Computed values

formula & case & method & calculated maximum bandgap in the neighbourhood of the Fermi energy [eV] & calculated energy gap between occupied and unoccupied states [eV] & net spin magnetisation per cell [Bohr magnetons] & largest on-site spin moment [Bohr magnetons] \\
\hline
CaTi2O4-type Al$_{2}$MgO$_{4}$ & Ta substituting for Al, sublattice concentration 1/12 & hybrid DFT (HSE06) & 3.808 & 1.865 & 2 & 1.343 \\